DFT results

Within r2SCAN-L, a neutral Al-on-Sb antisite in Fr2AlSb2 [C2/c] (30-atom cell) is found to have a density of states within about 0.4 eV of the Fermi level of 0.569 states/eV per atom.
Within r2SCAN+D3(BJ)-ATM, an As(Si) center in Ca₂Pt₆Si₃ [P31m] (on 1 of 9 sublattice sites) is found to have a density of states within about 0.4 eV of the Fermi level of 0.368 states/eV per atom.
Within TM, Ta3Sn [Pm-3n] is found to have a density of states within about 0.4 eV of the Fermi level of 0.980 states/eV per atom.
Within GGA-PBEsol, a Sc(Ge) center in GeNi₂ [P6₃/mmc] (on 1 of 12 sublattice sites) is found to have a density of states within about 0.4 eV of the Fermi level of 0.570 states/eV per atom.
Within HSE, SnTi₃ [I4/mmm] is found to have a density of states within about 0.4 eV of the Fermi level of 0.764 states/eV per atom.
CaY2Ag6 [P6/mmm] was studied in r2SCAN+D3(BJ)-ATM, where its density of states within about 0.4 eV of the Fermi level equals 0.560 states/eV per atom.
AlAsGa₄Sb₄ [R3m] was studied in LAK, where its density of states within about 0.4 eV of the Fermi level equals 0.036 states/eV per atom.
Within BLYP, a V(W)⁰ center (site 1 of 3) in ordered Ta₀.₅Nb₀.₅W₃ [P4/mmm] (32-atom simulation cell) is found to have a density of states within about 0.4 eV of the Fermi level of 0.613 states/eV per atom.
A Pd(Se)⁰ center in BiPdSe [P2₁3] (24-atom simulation cell) was studied in v2-sregTM, where its density of states within about 0.4 eV of the Fermi level equals 0.416 states/eV per atom.
Within r2SCAN+D3(BJ)-ATM, SrZnSn [P63/mmc] is found to have a density of states within about 0.4 eV of the Fermi level of 0.252 states/eV per atom.
Within mBEEF, Al₄CuNi₂Pt [C2/m] is found to have a density of states within about 0.4 eV of the Fermi level of 0.327 states/eV per atom.
A Ge(Sn) center in Ga₃Pt₄SnSr₂ [P-4m2] (on 1 of 4 sublattice sites) was studied in GGA-PBEsol, where its density of states within about 0.4 eV of the Fermi level equals 0.499 states/eV per atom.
An In(Al) center in AlPu₃ [P4mm] (on 1 of 8 sublattice sites) was studied in GGA-PBEsol, where its density of states within about 0.4 eV of the Fermi level equals 2.473 states/eV per atom, its spin polarisation near the Fermi level equals -0.45 %, its net spin moment of the cell equals 0.170 μB and its largest spin moment on one atom equals 3.749 μB.
A V(Ta)⁰ center (next to 1 Mo and 7 W) in MoTa₆W₅ [Immm] (24-atom simulation cell) was studied in OFR2, where its density of states within about 0.4 eV of the Fermi level equals 0.840 states/eV per atom.
CaTi2In4 [I4/mmm] was studied in DFT-LDA, where its density of states within about 0.4 eV of the Fermi level equals 0.814 states/eV per atom.
A Se(S) center (site 3 of 7) in Hf₂S₇TeZr₂ [Pm] (on 1 of 14 sublattice sites) was studied in BEEF-vdW, where its density of states within about 0.4 eV of the Fermi level equals 0.162 states/eV per atom.
Au₂BiCu₄Sn₅ [P3m1] was studied in rVV10, where its density of states within about 0.4 eV of the Fermi level equals 0.369 states/eV per atom.
A Co(Ru) center in PtRuTa₂ [I4/mmm] (on 1 of 8 sublattice sites) was studied in r2SCAN+rVV10, where its density of states within about 0.4 eV of the Fermi level equals 0.688 states/eV per atom.
An Ag(As) center in famatinite-type AsCu₃Se₄ (on 1 of 4 sublattice sites) was studied in SG4, where its density of states within about 0.4 eV of the Fermi level equals 0.479 states/eV per atom.
Within WC, CoTa₂ [I4/mcm] is found to have a density of states within about 0.4 eV of the Fermi level of 0.935 states/eV per atom.
Within DFT-LDA, a Fe(Ir) center (5-fold site) in Ge₇Ir₅ [I4mm] (on 1 of 15 sublattice sites) is found to have a density of states within about 0.4 eV of the Fermi level of 0.419 states/eV per atom.
A La(Y) center (5-fold site) in Co₂SiY₅ [Fmmm] (on 1 of 20 sublattice sites) was studied in GGA-PBEsol, where its density of states within about 0.4 eV of the Fermi level equals 0.999 states/eV per atom.
Within r²SCAN, AgPt₂ [P3] is found to have a density of states within about 0.4 eV of the Fermi level of 0.772 states/eV per atom.
A Pb(Ga) center (next to 8 Ga and 4 Mn) in Ga₃Mn₂ [P4/m] (on 1 of 18 sublattice sites) was studied in r2SCAN+rVV10, where its density of states within about 0.4 eV of the Fermi level equals 0.470 states/eV per atom, its spin polarisation near the Fermi level equals -12.79 %, its net spin moment of the cell equals 39.22 μB and its largest spin moment on one atom equals 3.591 μB.
A Bi(Si) center in Nb₃Si₂ [P4/mbm] (on 1 of 12 sublattice sites) was studied in rev-vdW-DF2, where its density of states within about 0.4 eV of the Fermi level equals 0.613 states/eV per atom.
A Ti(Fe) center (next to 4 Fe and 4 Si) in gupeiite (Fe₃Si) (on 1 of 24 sublattice sites) was studied in GGA-PBEsol, where its density of states within about 0.4 eV of the Fermi level equals 0.823 states/eV per atom, its spin polarisation near the Fermi level equals 15.03 %, its net spin moment of the cell equals 35.7 μB and its largest spin moment on one atom equals 2.502 μB.
AuCu₅Sn₄ [P1] was studied in r²SCAN, where its density of states within about 0.4 eV of the Fermi level equals 0.300 states/eV per atom.
Within r²SCAN, a S(Te) center in TeZr₃ [P4/mmm] (on 1 of 8 sublattice sites) is found to have a density of states within about 0.4 eV of the Fermi level of 0.826 states/eV per atom.
Within HSE12s, a Sn(Cu)⁰ center in Cu₆O₈Sn [Fm-3m] (30-atom simulation cell) (remark: doubtful: the run may have ended in a false, metastable or unconverged electronic or spin state) is found to have a density of states within about 0.4 eV of the Fermi level of 0.324 states/eV per atom.
Within optB88-vdW, a Ca(Sr) center in Ni₄Sb₄Sr₃ [I-42m] (on 1 of 9 sublattice sites) is found to have a density of states within about 0.4 eV of the Fermi level of 0.680 states/eV per atom.
CrGe₅Ni₁₂ [P-62m] (middle dopant–dopant configuration) was studied in HSE, where its density of states within about 0.4 eV of the Fermi level equals 0.331 states/eV per atom, its spin polarisation near the Fermi level equals -5.24 %, its net spin moment of the cell equals 14.69 μB and its largest spin moment on one atom equals 3.225 μB.
Within r²SCAN, AlNb₂Ni₃ [P6₃/mmc] is found to have a density of states within about 0.4 eV of the Fermi level of 1.228 states/eV per atom, a shear modulus (Hill average) of 99.52 GPa, a Young's modulus (Hill average) of 256.8 GPa, an elastic constant C11 of 356.1 GPa, an elastic constant C12 of 127.9 GPa and an elastic constant C13 of 125.6 GPa.